DFT results

compound, symmetry, functional, V/N [Å³/atom]
YNiAl, No. 189, revPBE+D3, 17.4